crystal & space group & case & functional & remark & result \\
\hline
ordered Cs$_{0.5}$K$_{0.5}$NaTe & P4mm & neutral cesium vacancy (VCs), periodic cell with 24 atoms & DFT (PBEsol) & doubtful & total magnetic moment per cell 0.222 μB; largest local magnetic moment (spin contribution) 0.025 μB \\
Mn$_{9}$Si$_{2}$Ge & P-3m1 & - & DFT (r2SCAN) & - & bulk modulus B 68 GPa \\